Formula & Space group & Functional & Result \\
\hline
triclinic C24H20Mn3N10O10 & P-1, #2 & r²SCAN+rVV10 & nearest neighbours (Mn–O) 2.12 Å \\
Cs4CaF5 & I4/m & r2SCAN & nearest neighbours (Ca–F) 2.25 Å; nearest neighbours (Cs–F) 3.05 Å \\
tetragonal Ti4Fe & I4/m, #87 & r2SCAN & nearest neighbours (Ti–Fe) 2.56 Å \\
TcO2F3 & P-1 & r²SCAN+rVV10 & nearest neighbours (Tc–O) 1.65 Å; nearest neighbours (Tc–F) 1.83 Å \\
orthorhombic SrPd2Bi & Pmmn, #59 & r²SCAN+rVV10 & nearest neighbours (Pd–Bi) 2.80 Å; nearest neighbours (Sr–Pd) 3.03 Å \\
monoclinic C15H18N2O3 & P2_1, #4 & r²SCAN+rVV10 & nearest neighbours (H–N) 1.01 Å; nearest neighbours (H–O) 1.02 Å; nearest neighbours (C–H) 1.08 Å; nearest neighbours (C–O) 1.23 Å; nearest neighbours (C–N) 1.33 Å; nearest neighbours (C–C) 1.38 Å \\
tetragonal Sr2Ni3Sb4 & P-4m2, #115 & r2SCAN & nearest neighbours (Ni–Sb) 2.47 Å; nearest neighbours (Sr–Ni) 3.41 Å \\
orthorhombic RbCu2Br2Cl & Cmcm, #63 & r²SCAN+rVV10 & nearest neighbours (Cu–Br) 2.40 Å; nearest neighbours (Cu–Cl) 2.45 Å; nearest neighbours (Rb–Br) 3.43 Å \\
orthorhombic CaU2O6 & Immm, #71 & r²SCAN+U & nearest neighbours (U–O) 2.17 Å; nearest neighbours (Ca–O) 2.36 Å \\
Hg3O2(SO4) & P31 & r2SCAN & nearest neighbours (S–O) 1.48 Å; nearest neighbours (Hg–O) 2.07 Å \\
monoclinic Cu2AlSe2S & Cc, #9 & r2SCAN & nearest neighbours (Cu–S) 2.24 Å; nearest neighbours (Al–S) 2.25 Å; nearest neighbours (Cu–Se) 2.37 Å; nearest neighbours (Al–Se) 2.38 Å \\
Zr4Nb2Ga3N3 & C2/c & r2SCAN & nearest neighbours (Nb–N) 2.19 Å; nearest neighbours (Zr–N) 2.23 Å; nearest neighbours (Ga–Ga) 2.77 Å \\
orthorhombic Li4SrBr6 & Cmcm, #63 & r2SCAN & nearest neighbours (Li–Br) 2.62 Å; nearest neighbours (Sr–Br) 3.03 Å \\
hexagonal SrSn2 & P6_3mc, #186 & r2SCAN & nearest neighbours (Sn–Sn) 2.92 Å; nearest neighbours (Sr–Sn) 3.34 Å \\
rhombohedral Y8Ge3Te5 & R-3m, #166 & r²SCAN+rVV10 & nearest neighbours (Y–Ge) 2.88 Å; nearest neighbours (Y–Te) 3.03 Å \\
monoclinic Sr3LaCo4O12 & Pm, #6 & r²SCAN+U & nearest neighbours (Co–O) 1.83 Å; nearest neighbours (La–O) 2.45 Å; nearest neighbours (Sr–O) 2.49 Å \\
tetragonal HfTiZn & P4/nmm, #129 & r2SCAN & nearest neighbours (Ti–Zn) 2.73 Å; nearest neighbours (Hf–Zn) 2.92 Å \\
Rb2CoTe2 & Ibam & r²SCAN+rVV10 & nearest neighbours (Co–Te) 2.63 Å; nearest neighbours (Rb–Co) 3.64 Å \\
monoclinic Ca3In4Al2 & C2/m, #12 & r2SCAN & nearest neighbours (In–Al) 2.77 Å; nearest neighbours (Ca–In) 3.17 Å \\
La2Au & C2/m & r2SCAN & nearest neighbours (Au–Au) 3.09 Å; nearest neighbours (La–Au) 3.12 Å \\
monoclinic AgGa2VO6 & C2/c, #15 & r2SCAN & nearest neighbours (V–O) 1.69 Å; nearest neighbours (Ga–O) 1.85 Å; nearest neighbours (Ag–O) 2.30 Å \\
orthorhombic La3Zn8Al3 & Immm, #71 & r2SCAN & nearest neighbours (Zn–Al) 2.57 Å; nearest neighbours (Zn–Zn) 2.59 Å; nearest neighbours (La–Zn) 3.17 Å \\
rhombohedral TbZnPO & R-3m, #166 & r2SCAN & nearest neighbours (Tb–O) 2.26 Å; nearest neighbours (Zn–P) 2.36 Å \\
orthorhombic MgNb5Ru6 & Immm, #71 & r2SCAN & nearest neighbours (Nb–Ru) 2.65 Å; nearest neighbours (Mg–Ru) 2.69 Å \\